Simulation summary

formula & symmetry & system & theory & remark & result \\
\hline
Al3 Co1 Pd2 & No. 123 & substitutional Fe impurity at the Co site (FeCo), substitution level 1/4 & HSE06 hybrid DFT & doubtful: the cell isn't fully relaxed & substitution energy 1.13 eV \\
Cu2 Ga4 Ni1 Sr1 & No. 166 & (10-10)-oriented surface, 3.6-Å-thick slab & HSE06 hybrid DFT & - & work function 3.97 eV \\